crystal & case & theory & remark & log10 of the reverse rate constant in s⁻¹ at 300 °C, per site at unit coverages \\
\hline
reaction Si3H8* + Cl* → SiH3SiH2SiH2* + HCl* on Si-terminated C54-TiSi2(111) precovered with 10.3 Cl per nm² & slab cell with a surface area of 1.36 nm² & harmonic transition-state theory on optB88-vdW//rev-vdW-DF2 & the same calculation in rev-vdW-DF2 missed its lab check on clean surfaces' barriers; the surface itself rearranges; the layer rearranges into a lower form than its reference; an adsorbed state may be short-lived; the layer has a lower arrangement that the search missed; the barrier may be too high, as the path starts above the reactants' lowest state; may include a further rebuilding of the surface & -5.6 \\
CH$_{3}$OH* → CH$_{3}$O* + H* on Mo(110) precovered with 10.7 F/nm² & slab cell with a surface area of 1.12 nm² & harmonic transition-state theory on rev-vdW-DF2 & this method missed its lab check on clean surfaces' barriers; the layer has a lower arrangement that the search missed; the barrier may be too high, as the path starts above the reactants' lowest state; counts from the reactant's rearranged layer; the top may be too high, as its layer is in a higher form than the reactant's & -2.9 \\